Q: What does r²SCAN+rVV10 give for the reaction Si-H* + AlMe2Cl → Si-AlMeCl* + CH4 (ligand exchange on a hydrogen-ended surface) on H-terminated Si(100)-(2×1) with one H per dimer atom (1.18 nm² cell) (remark: its k-points omit Γ, so the gap may be too wide)?
A: The E_LUMO − E_vac of the slab after reaction, with any gaseous byproduct removed is -3.49 eV.